| crystal | symmetry | system | functional | result |
|---|---|---|---|---|
| Ni2CuIn4 | I4/mmm | - | r²SCAN | phonon-induced electrical resistivity parallel to the basal plane at room temperature 10.80 μΩ-cm; phonon contribution to the c-axis resistivity at room temperature 12.32 μΩ-cm; λe-ph 0.377; electron mean free path at room temperature 10.40 nm |
| Ir2Ni | P-3m1, No. 164 | - | r2SCAN+rVV10 | atomic volume 13.1 Å3/atom |
| Au6Ca2LiMg3 | Cmmm, No. 65 | - | r²SCAN | calculated density 9.544 g/cm³; mean nearest-neighbour distance 2.837 Å; a-axis length 4.777 Å; b 14.21 Å; unit-cell edge length c 6.876 Å; mean Ca–neighbor distance (14 nearest neighbors) 3.215 Å |
| ordered Cs0.5Rb2.5CO3F | Pm, No. 6 | - | HISS+SOC | computed band gap 5.92 eV |
| B19 NbPt | - | - | SevenNet-0 (machine-learned potential) | atomic volume 16.7 Å3/atom |
| ordered In0.4Al0.6Sb | I-4m2, No. 119 | - | EV93 | electron effective mass 0.07 m₀ |
| In2O3 | Pbcn, No. 60 | +3% biaxial strain in the (001) plane | r²SCAN | distance from O to its farthest first-shell neighbor 2.365 Å; strain along the (001) plane normal -2.563 % |
| ordered TaGe0.75Sn0.25 | Pm, No. 6 | - | r²SCAN | frequency of the lowest Γ-point optical mode (negative values denote imaginary frequencies) -77.23 1/cm |
| LuSc2S4 | C2/m | - | r²SCAN | electronic DOS in a window of about ±0.4 eV centered on the Fermi energy 0.309 states/eV per atom; Γ-point frequency of the computational cell's topmost phonon branch 352.1 1/cm; Sc3S4–Lu3S4 mixing energy (C2/m endmembers as reference) -1.860 meV atom⁻¹ |
| In7Sn3 | C2/m, No. 12 | - | BEEF-vdW | atomic volume 28.9 Å3/atom |
| Ta3VC2 | Pm | - | r²SCAN | computed band gap 0.00 eV |
| C2ClNO | P-1, No. 2 | at 3 GPa | r2SCAN+D3(BJ) | a-axis length 3.616 Å; b 6.318 Å; unit-cell edge length c 6.525 Å; calculated density 2.091 g/cm³; mean nearest-neighbour distance 1.281 Å; shortest Cl nearest-neighbour distance 1.721 Å |